{"compound": "magnesium nickel tungsten oxide (Mg2NiWO6)", "space_group": "No. 146", "method": "r2SCAN+U+rVV10, with HSE06's ε∞", "top of the phonon spectrum at Γ with the LO–TO correction applied [cm^-1]": 835, "total width of the hyperbolic bands [cm^-1]": 279}
{"compound": "zinc-blende BeS", "space_group": "F-43m", "method": "DFT-r2SCAN", "εs": 7}